Computed values

crystal & space group & system & method & remark & photon energy at which absorption reaches 1 per μm [eV] \\
\hline
SnTe & Pnma & gap: HSE06, wavelength: 589, thickness: 500 & r²SCAN+rVV10 with independent particles and HSE06's gap, where absorption reaches 1 per μm & by direct transitions alone, 0.69 eV above the indirect gap & 1.15 \\
MnInAlS4 & R3m & - & r²SCAN+rVV10 with independent particles and HSE06's gap, where absorption reaches 1 per μm & by direct transitions alone, 0.77 eV above the indirect gap & 2.56 \\